formula, system, method, remark, ⁷¹Ga quadrupole coupling constant (C_Q) [MHz]
"InGaZnO4 (amorphous, low density, 5.53 g/cm³)", "Ga atom (bonded to 4 O; 2.60 Å from the defect) at interstitial H (charge -1; as H on metal; nearest metals Ga at 1.5 Å, Ga at 2.5 Å, Ga at 2.6 Å, Zn at 3.2 Å and Ga at 3.4 Å)", HSE06 on r2SCAN geometries, such values missed their lab check; a learned potential made the glass; usually not the lowest form at this charge; includes a lasting rearrangement of the glass, -9.9